Calculated properties

When CaH$_{2}$ (Fm-3m) (input cell of Pbcn symmetry) is calculated with r2SCAN, the energy relative to the rutile structure is -97.48 meV/atom.